Simulation summary

Task: estimate the optB88-vdW//rev-vdW-DF2 result for bond scission in Si2Cl6* yielding SiCl2SiCl3* + Cl* on Si-terminated Mo3Si(110) after adsorption of an additional 8.9 Si atoms nm⁻² (1.35 nm² cell) (remark: the same calculation in rev-vdW-DF2 missed its lab check on clean surfaces' barriers; the saddle is mainly another motion than the bond's breaking; it binds differently on the clean surface; the clean surface's value is doubtful).
Answer: E_TS(covered) − E_TS(clean), both relative to the gas phase 0.45 eV

Q: What does RPBE//rev-vdW-DF2 give for the step Ru(p-cymene)(C6H8)* → Ru(cyclo-C(CH(CH2)(CH3))CHCHC(CH3)CHCH)(C6H8)* + H* on Ru(10-15) + 5.9 CO/nm² (1.69 nm² cell, chd: 1,3-cyclohexadiene, cymene: p-cymene)?
A: The E_TS(covered) − E_TS(clean), both relative to the gas phase is 3.50 eV.

Task: estimate the r2SCAN+rVV10//rev-vdW-DF2 result for SiH3CH3(ads) → CH3(ads) + SiH3(ads) on the Si-terminated (10-12) surface of NbSi2 at a CH3O precoverage of 7.8 nm⁻² (1.53 nm² cell) (remark: the same calculation in rev-vdW-DF2 missed its lab check on clean surfaces' barriers; the surface itself rearranges; the layer rearranges into a higher form than its reference, and a lower one may exist; the clean surface was searched harder than the layer; only an estimate, as no saddle converged; it binds differently on the clean surface).
Answer: E_TS(covered) − E_TS(clean), both relative to the gas phase 1.73 eV

Task: estimate the RPBE//rev-vdW-DF2 result for the reaction Al(C2H5)3* → Al(C2H5)2* + C2H5* on Al/Sc-terminated Al3Sc(111) precovered with 3.4 N(CH3)2 per nm² (1.16 nm² cell) (remark: the layer rearranges into a higher form than its reference, and a lower one may exist; it binds differently on the clean surface).
Answer: E_TS(covered) − E_TS(clean), both relative to the gas phase 2.55 eV

Q: What does rev-vdW-DF2 give for the reaction N2H4* + F* → NH2NH* + HF* on Rh(111) precovered with 9.9 F per nm² (1.01 nm² cell) (remark: this method missed its lab check on clean surfaces' barriers; it binds differently on the clean surface)?
A: The E_TS(covered) − E_TS(clean), both relative to the gas phase is -0.80 eV.

Q: What does optB88-vdW//rev-vdW-DF2 give for the reaction Ir(MeCp)(chd)* → Ir(chd)* + (MeCp)* on Ir(211) precovered with 7.7 O per nm² (1.82 nm² cell, chd: 1,3-cyclohexadiene) (remark: the same calculation in rev-vdW-DF2 missed its lab check on clean surfaces' barriers; it binds differently on the clean surface)?
A: The E_TS(covered) − E_TS(clean), both relative to the gas phase is 1.53 eV.

Q: What does optB88-vdW//rev-vdW-DF2 give for the reaction AlI3* → AlI2* + I* on Al-terminated θ-CuAl2(001) precovered with 2.2 dmap per nm² (1.83 nm² cell, dmap: 1-dimethylamino-2-propoxide) (remark: the same calculation in rev-vdW-DF2 missed its lab check on clean surfaces' barriers; the surface itself rearranges; the clean surface's cell may differ in width; the clean surface's value is doubtful)?
A: The E_TS(covered) − E_TS(clean), both relative to the gas phase is 0.02 eV.

Task: estimate the RPBE//rev-vdW-DF2 result for the reaction IrCl(CO)3* + Al* → Ir(CO)3* + AlCl* on Al/Ir-terminated IrAl(110) precovered with 3.9 Al per nm² (1.02 nm² cell) (remark: only an estimate, as no saddle converged; the clean surface's cell may differ in width; the clean surface's value is doubtful; the top lies below the separated reactants or products).
Answer: E_TS(covered) − E_TS(clean), both relative to the gas phase -0.37 eV

Q: What does RPBE//rev-vdW-DF2 give for the elementary step RuF5* → RuF4* + F* on RuAl(100) (Al termination) with CH3CH(CH2)CH3 pre-adsorbed at 2.8 per nm² (1.07 nm² cell)?
A: The E_TS(covered) − E_TS(clean), both relative to the gas phase is 1.24 eV.

Task: estimate the rev-vdW-DF2 result for the reaction Ni(CH2CHCH2)(Cp)* → Ni(cyclo[CCHCHCHCH])(CH2CHCH2)* + H* on Ni/Si-terminated NiSi(111) precovered with 7.8 Ni per nm² (1.16 nm² cell) (remark: this method missed its lab check on clean surfaces' barriers; it binds differently on the clean surface).
Answer: E_TS(covered) − E_TS(clean), both relative to the gas phase -2.08 eV

Task: estimate the rev-vdW-DF2 result for the dissociation of adsorbed H2 into 2 H adatoms on Mo(110) at an acetylacetonate coverage of 2.3 nm⁻² (1.75 nm² cell, acac: acetylacetonate) (remark: this method missed its lab check on clean surfaces' barriers; the layer has a lower arrangement that the search missed; the clean surface's cell may differ in width).
Answer: E_TS(covered) − E_TS(clean), both relative to the gas phase 0.00 eV

Q: What does optB88-vdW//rev-vdW-DF2 give for CoH(PF3)4* → CoH(PF3)3* + PF3* on the (100) face of CoSi, Co/Si-terminated, with 10.2 H nm⁻² preadsorbed (1.56 nm² cell) (remark: the same calculation in rev-vdW-DF2 missed its lab check on clean surfaces' barriers; only an estimate, as no saddle converged; the clean surface's value is doubtful)?
A: The E_TS(covered) − E_TS(clean), both relative to the gas phase is 1.89 eV.

Task: estimate the optB88-vdW//rev-vdW-DF2 result for the dissociation of adsorbed SiH3N(CH3)2 into adsorbed N(CH3)2 and SiH3 on Si-terminated NiSi2(111) with 15.6 preadsorbed Ni atoms per nm² (1.15 nm² cell) (remark: the same calculation in rev-vdW-DF2 missed its lab check on clean surfaces' barriers; it binds differently on the clean surface; the clean surface's value is doubtful).
Answer: E_TS(covered) − E_TS(clean), both relative to the gas phase -0.46 eV

Q: What does r2SCAN+rVV10//rev-vdW-DF2 give for the reaction NiCp(NO)* → Ni(cyclo[CCHCHCHCH])(NO)* + H* on Ni-terminated δ-Ni2Si(100) (axes b < a < c) precovered with 15.3 Si per nm² (1.05 nm² cell) (remark: the same calculation in rev-vdW-DF2 missed its lab check on clean surfaces' barriers; a lower path, on which other bonds change too, may exist; it binds differently on the clean surface)?
A: The E_TS(covered) − E_TS(clean), both relative to the gas phase is 1.74 eV.

Task: estimate the r2SCAN+rVV10//rev-vdW-DF2 result for SiH3Cl(ads) → SiH3(ads) + Cl(ads) on Si-terminated tetragonal MoSi2(112), CO-precovered at 9.7 nm⁻² (1.24 nm² cell) (remark: the same calculation in rev-vdW-DF2 missed its lab check on clean surfaces' barriers; the layer has a lower arrangement that the search missed; the surface itself rearranges; counts from the reactant's rearranged layer; the top may be too high, as its layer is in a higher form than the reactant's; may include a further rebuilding of the surface; only an estimate, as no saddle converged; it binds differently on the clean surface).
Answer: E_TS(covered) − E_TS(clean), both relative to the gas phase 1.60 eV